Task: estimate the optB88-vdW result for BaBi2Ga2O7 (R32, rhombohedral) (remark: doubtful: it includes the strain energy of another functional's geometry).
Answer: formation energy from the elements -1.83 eV per atom

Task: estimate the PBEsol result for Ti2WMn3 (P4/mmm, tetragonal).
Answer: formation energy from the elements -0.27 eV per atom